Computed values

RbRhSe2 [R-3m] by MACE-MPA-0 (machine-learned potential) -> lowest ω_opt(Γ) (< 0 if imaginary) 68.25 cm-1
Ti4AuAg [P4/mmm] by DFT-PBEsol -> lowest ω_opt(Γ) (< 0 if imaginary) 72.81 cm-1
ordered In0.25Al0.75As [Pmm2] by DFT-PBEsol -> lowest ω_opt(Γ) (< 0 if imaginary) 58.39 cm-1
BaAl2H2 [P-3m1] by HSEsol -> lowest ω_opt(Γ) (< 0 if imaginary) 141.3 cm-1
SnSeS [P2/m] by rVV10 -> lowest ω_opt(Γ) (< 0 if imaginary) 59.83 cm-1
Sr2FeTaO6 [Fm-3m] by PET-OMat-S (machine-learned potential) (remark: not the ground state) -> lowest ω_opt(Γ) (< 0 if imaginary) -85.31 cm-1
SrAuCuSi2 [I-4m2], -0.8% uniaxial strain along [001] by DFT-HSE06 -> lowest ω_opt(Γ) (< 0 if imaginary) 71.87 cm-1
SO3 [P21/c] by SevenNet-l3i5+D3(BJ) (machine-learned potential) -> lowest ω_opt(Γ) (< 0 if imaginary) 34.59 cm-1
RuPtO4 [Cmmm], +1.2% biaxial strain in the (001) plane by DFT-r2SCAN -> lowest ω_opt(Γ) (< 0 if imaginary) 128.0 cm-1
chalcopyrite-type CuPN2, -2.4% uniaxial strain along [001] by DFT-r2SCAN -> lowest ω_opt(Γ) (< 0 if imaginary) 114.6 cm-1, average electronic part of the relative permittivity 6.027, n_avg (long-wavelength limit, mean over directions) 2.455, optical birefringence (extraordinary minus ordinary) -0.046
NbBrCl [P3m1], on the lattice of VBrCl by rVV10 (remark: doubtful: a missing or small moment may come from starting with too little spin, or none) -> lowest ω_opt(Γ) (< 0 if imaginary) 159.6 cm-1
CdHe2HfF6 [Fm-3m] by DFT-HSE06 -> lowest ω_opt(Γ) (< 0 if imaginary) 49.41 cm-1